{"formula": "amorphous InGaZnO4 (cooled at 270 K/ps)", "case": "O atom (bonded to 2 In and 1 Zn at 1.93 to 2.05 Å), defect-free, quenched sample 8", "xc": "HSE06 on r²SCAN geometries", "remark": "such values missed their lab check; a learned potential made the glass", "quadrupole coupling C_Q of ¹⁷O [MHz]": 4.58}
{"formula": "In-Ga-Zn oxide (amorphous, 4:2:3 metal atomic ratio)", "case": "O atom (bonded to 2 In and 2 Zn; 3.02 Å from the defect) at an O vacancy (charge 0; the missing O was bonded to 4 In; nearest metals In at 2.2 Å, In at 2.2 Å, In at 2.4 Å, In at 2.4 Å and In at 3.1 Å)", "xc": "r2SCAN", "remark": "such values missed their lab check; a learned potential made the glass", "quadrupole coupling C_Q of ¹⁷O [MHz]": 4.22, "field-gradient asymmetry η": 0.34}
{"formula": "In-Ga-Zn oxide (amorphous, 1:3:6 metal atomic ratio)", "case": "O atom (bonded to 1 In and 3 Zn at 1.89 to 2.22 Å), quenched sample no. 3, free of defects", "xc": "HSE06 on r²SCAN geometries", "remark": "such values missed their lab check; a learned potential made the glass", "quadrupole coupling C_Q of ¹⁷O [MHz]": 1.90}
{"formula": "In-Ga-Zn oxide (amorphous, 4:1:1 metal atomic ratio)", "case": "O atom (bonded to 2 In, 1 Ga and 1 Zn at 1.96 to 2.10 Å), quenched sample no. 4, free of defects", "xc": "LAK on r²SCAN geometries", "remark": "such values missed their lab check; a learned potential made the glass", "quadrupole coupling C_Q of ¹⁷O [MHz]": -2.08}
{"formula": "amorphous In-Ga-Zn oxide (In:Ga:Zn = 2:2:1)", "case": "O atom (bonded to 2 In and 2 Zn; 3.08 Å from the defect) at interstitial H (charge -1; as a hydroxyl; nearest metals Zn at 2.5 Å, In at 2.7 Å, In at 2.8 Å, Ga at 2.9 Å and Zn at 2.9 Å)", "xc": "LAK on r²SCAN geometries", "remark": "such values missed their lab check; a learned potential made the glass; it may ionize in a larger cell; metals trap two of the electrons, and in HSE06 such forms are almost never as stable as charge +1; includes a lasting rearrangement of the glass; the sign means little, as η is near 1", "quadrupole coupling C_Q of ¹⁷O [MHz]": -2.49}